crystal & measured & method & theoretical electronic band gap [eV] \\
\hline
alpha-quartz SiO2 & band gap 8.9 eV (hexagonal, direct) & GW (G0W0@PBE) & 8.7 \\